Simulation summary

Calculations on ordered BaIrSn0.5Si0.5 (P4mm, tetragonal) with HSE12s yield a density of electronic states g(E) within roughly 0.4 eV on either side of the Fermi level of 0.496 states/eV per atom.
Calculations on Li substituting for Zn (4-fold site) in Ba2Au4AgZn3 (C222) (1 in 9) with DFT-PBEsol yield a density of electronic states g(E) within roughly 0.4 eV on either side of the Fermi level of 0.402 states/eV per atom.
With mBEEF, we obtain for GaHf4N2Sn (P-6m2, hexagonal) a density of electronic states g(E) within roughly 0.4 eV on either side of the Fermi level of 0.344 states/eV per atom.
Calculations on C3Ge7Si4 (Cm, monoclinic) with HSEsol yield a density of electronic states g(E) within roughly 0.4 eV on either side of the Fermi level of 0.046 states/eV per atom.
With AM05, we obtain for a substitutional Hf impurity at the Ti site (site 2 of 2) in C2NTi3 (C2/m, monoclinic) (on 1 of 15 sublattice sites) a density of electronic states g(E) within roughly 0.4 eV on either side of the Fermi level of 0.264 states/eV per atom.
With vdW-DF-cx, we obtain for La substituting for Ba in Ba2Au4Ga3Sb (C222) (1 in 6) a density of electronic states g(E) within roughly 0.4 eV on either side of the Fermi level of 0.496 states/eV per atom.
Calculations on Sb2ZnZr6 (P31m, trigonal) with hybrid DFT (HSE06) yield a density of electronic states g(E) within roughly 0.4 eV on either side of the Fermi level of 0.471 states/eV per atom.
With DFT (r2SCAN), we obtain for a neutral Nb vacancy defect (site 6 of 6) in IrNb14Ta (Cmmm, orthorhombic) (32 atoms per supercell) a density of electronic states g(E) within roughly 0.4 eV on either side of the Fermi level of 1.109 states/eV per atom.
With DFT (LDA), we obtain for a neutral Si vacancy defect (site 2 of 2) in C4MoSi2Ti (P3m1, trigonal) (32 atoms per supercell) a density of electronic states g(E) within roughly 0.4 eV on either side of the Fermi level of 0.264 states/eV per atom.
With DFT (r2SCAN), we obtain for a neutral Se vacancy defect in CScSeY (P6_3mc, hexagonal) (32 atoms per supercell) a density of electronic states g(E) within roughly 0.4 eV on either side of the Fermi level of 0.238 states/eV per atom.
Calculations on Ge4Si5C3 (P3m1) with MVS yield a density of electronic states g(E) within roughly 0.4 eV on either side of the Fermi level of 0.125 states/eV per atom.
With HSE12s, we obtain for MgLaZnIn2 (I-4m2) a density of electronic states g(E) within roughly 0.4 eV on either side of the Fermi level of 0.288 states/eV per atom.
With r²SCAN+D3(BJ), we obtain for a substitutional Sb impurity at the Mo site in MoS8TiW2 (P3m1, trigonal) (on 1 of 4 sublattice sites) a density of electronic states g(E) within roughly 0.4 eV on either side of the Fermi level of 0.205 states/eV per atom.
Calculations on Mo3Ti5 (Pmm2, orthorhombic) with DFT-PBEsol yield a density of electronic states g(E) within roughly 0.4 eV on either side of the Fermi level of 1.429 states/eV per atom.
With DFT-PBEsol, we obtain for a neutral Ta vacancy defect in NbPdTa (P4/nmm, tetragonal) (24 atoms per supercell) a density of electronic states g(E) within roughly 0.4 eV on either side of the Fermi level of 0.800 states/eV per atom.
Calculations on a substitutional Ag impurity at the Ni site in NiTi2 (Fd-3m, cubic) (on 1 of 8 sublattice sites) with HISS yield a density of electronic states g(E) within roughly 0.4 eV on either side of the Fermi level of 0.515 states/eV per atom.
Calculations on a substitutional Ca impurity at the Pt site in AlCuPt2 (P4/mmm, tetragonal) (on 1 of 16 sublattice sites) with hybrid DFT (HSE06) yield a density of electronic states g(E) within roughly 0.4 eV on either side of the Fermi level of 0.196 states/eV per atom.
Calculations on a neutral Ni vacancy (site 3 of 4) in TaFe2Ni9 (P4/mmm) (48-atom cell) with DFT (r2SCAN) yield a density of electronic states g(E) within roughly 0.4 eV on either side of the Fermi level of 0.545 states/eV per atom, a spin polarization near the Fermi level of -45.69 %, a total spin moment per cell of 41.13 μB and a highest spin magnetic moment among all atomic sites of 3.334 μB.
Calculations on Si substituting for Ge (site 1 of 2) in Y8Ge5Te (I-4) (1 in 10) with MS-PBEl yield a density of electronic states g(E) within roughly 0.4 eV on either side of the Fermi level of 0.667 states/eV per atom.
With optPBE-vdW, we obtain for a substitutional Y impurity at the La site in Au2GaLa2 (P4/mbm, tetragonal) (on 1 of 12 sublattice sites) a density of electronic states g(E) within roughly 0.4 eV on either side of the Fermi level of 0.738 states/eV per atom.
With vdW-DF, we obtain for Ba3In7Mg2 (C2/m, monoclinic) a density of electronic states g(E) within roughly 0.4 eV on either side of the Fermi level of 0.463 states/eV per atom.
Calculations on Ag2La3Pt7 (C2/m, monoclinic) with DFT (r2SCAN) yield a density of electronic states g(E) within roughly 0.4 eV on either side of the Fermi level of 0.529 states/eV per atom.
With hybrid DFT (HSE06), we obtain for a substitutional Pb impurity at the Mn site in L21 AlCo2Mn (25% Pb doping) a density of electronic states g(E) within roughly 0.4 eV on either side of the Fermi level of 0.475 states/eV per atom, a spin polarization near the Fermi level of -48.08 %, a total spin moment per cell of 24.09 μB and a highest spin magnetic moment among all atomic sites of 3.946 μB.
Calculations on a substitutional Co impurity at the Ir site in L12 Ir3V (on 1 of 24 sublattice sites) with r²SCAN+rVV10 yield a density of electronic states g(E) within roughly 0.4 eV on either side of the Fermi level of 0.580 states/eV per atom.